r2SCAN + Landauer transport run on N at the Σ3 (112)[1-10] symmetric tilt grain boundary (coherent twin) in bcc Mo, interstitially segregated, 1.37 solute atoms per square nanometre (remark: this method missed its lab check on pure metals' clean boundaries; may not be converged) finished: RA_doped − RA_clean = 0.074 fΩ m², AR = 0.728 fΩ m², mean electron reflectivity = 46.6 %, area-normalized Landauer conductance = 0.6405 ×10¹⁵ S/m²
PBEsol + Landauer transport run on O at the [1-10]-tilt Σ11 (332) symmetric grain boundary in fcc Cu, interstitially segregated, 3.34 solute atoms per square nanometre (remark: the same calculation in r2SCAN missed its lab check on pure metals' clean boundaries; may not be converged) finished: RA_doped − RA_clean = 0.284 fΩ m², AR = 0.466 fΩ m², mean electron reflectivity = 34.3 %, area-normalized Landauer conductance = 0.7372 ×10¹⁵ S/m²
PBEsol + Landauer transport run on interstitial-site O at the 64° asymmetric boundary joining (8 -9 1 12) and (3 2 -5 -18) grain surfaces in Ru (hcp), position 12 in the MLIP stability order of 159 sites (most stable = 1), coverage of 0.8 solute atoms per nm² (remark: the same calculation in r2SCAN missed its lab check on pure metals' clean boundaries; the solute changed the boundary's structure) finished: RA_doped − RA_clean = 0.052 fΩ m², AR = 0.744 fΩ m², mean electron reflectivity seen from the (8 -9 1 12) grain = 55.2 %, mean electron reflectivity seen from the (3 2 -5 -18) grain = 57.0 %, area-normalized Landauer conductance = 0.7541 ×10¹⁵ S/m²